Calculated properties

## Ta4Rh5Zn (P4/mmm)
r2SCAN meta-GGA results
interband part of Im ε(ω) at a photon energy of 3 eV: 17
interband part of Im ε(ω) at a photon energy of 5 eV: 11